RaCoO6At (11-20) (space group No. 149), t_film = 5.2 Å / HSE06 / ionization energy 6.89 eV
BaPdO3 (100) (space group No. 12), t_film = 9.7 Å / r2SCAN+SOC / ionization energy 3.97 eV
RbLi2AcBi2 (11-20) (space group No. 164), t_film = 7.3 Å / HSE03 / ionization energy 3.61 eV
SrGeN2 (space group I-42d), (110) surface, 4.0 Å film / TASK / ionization energy 3.45 eV
MgVI4 (space group No. 10), two-dimensional (2D) nanosheet, layer count 2 / LDA / ionization energy 4.70 eV
Ba2H3I (11-20) (space group No. 164), t_film = 4.4 Å / HLE16 / ionization energy 5.40 eV
K2HgGeSe4 (100) (space group No. 121), t_film = 15.9 Å / HSE06 / ionization energy 6.07 eV
YS2 (yttrium disulfide) (space group No. 14), (001) slab, t_film = 11.6 Å / HSE06 / ionization energy 5.89 eV
UBi2O6 (10-10) (space group No. 164), t_film = 10.0 Å / HSE06 / ionization energy 6.86 eV
CaPb2O2Cl2, point defect Sn_Pb in a sheet, on 1 of 10 sublattice sites / HSE06 (remark: doubtful) / ionization energy 6.42 eV
α-lead dioxide (010), t_film = 11.9 Å / GAM / ionization energy 7.11 eV
RaCa2As2 (11-20) (space group No. 164), t_film = 9.7 Å / HSE06 / ionization energy 3.91 eV
trirutile zinc tantalate (100), t_film = 4.7 Å / GGA-PBEsol / ionization energy 7.60 eV
LaLuO3 (lanthanum lutetium oxide) (space group No. 148), (0001) slab, t_film = 10.2 Å / r2SCAN+D3(BJ) / ionization energy 2.79 eV
InAl3P2Sb2 (11-20) (space group No. 156), t_film = 8.3 Å / HISS+SOC / ionization energy 5.61 eV
RbNaSe (100) (space group No. 129), t_film = 9.6 Å / HSE06 / ionization energy 4.08 eV
TiSn3S8 (space group P2/m), sheet, 2 layers / LDA / ionization energy 6.59 eV
SnGeSe4 (space group No. 15), two-dimensional (2D) nanosheet, layer count 2 / N12 / ionization energy 5.55 eV
Sr4CaS5 (100) (space group No. 139), t_film = 6.3 Å / mBEEF / ionization energy 4.09 eV
Ga2Al2AsSb3 (010) (space group No. 8), t_film = 8.5 Å / r²SCAN / ionization energy 5.03 eV
CsKPdH2 (110) (space group No. 107), t_film = 9.0 Å / HLE17 / ionization energy 3.52 eV
tetragonal bismuth oxybromide (space group No. 129), two-dimensional (2D) nanosheet, 1 layer thick / r2SCAN+D3(BJ) / ionization energy 7.56 eV [experimental value: BiOBr (P4/nmm): ionisation energy = 5.94 eV (as-prepared powder, UPS)]
ZnSnSbBi, (11-20) thin film, slab thickness of about 9 Å, indexed in the ordered cell, Bi atoms nearest the surface replaced with As / HSE06 / ionization energy 4.88 eV
YMoN3 (space group Ama2), (100) surface, 7.4 Å film / TASK / ionization energy 4.29 eV